compound & symmetry & theory & result \\
\hline
lanthanum chromium nitride LaCrN$_2$ & Cmce & r2SCAN & mean Bader charge (La) 1.79 e; mean Bader charge (Cr) 1.37 e; mean Bader charge (N) -1.58 e \\
Sc-Ni-Al compound Sc$_3$Ni$_7$Al$_2$ & R-3m & r2SCAN & mean Bader charge (Sc) 1.55 e; mean Bader charge (Ni) -1.11 e; mean Bader charge (Al) 1.56 e \\
lanthanum palladium platinum silicide La$_3$Pd$_4$Pt$_2$Si$_6$ & P4mm & r2SCAN & mean Bader charge (La) 1.61 e; mean Bader charge (Pd) -0.88 e; mean Bader charge (Pt) -1.89 e; mean Bader charge (Si) 0.41 e \\
Pd2Au8In & C2/m & r2SCAN & mean Bader charge (Pd) 0.06 e; mean Bader charge (Au) -0.14 e; mean Bader charge (In) 0.99 e \\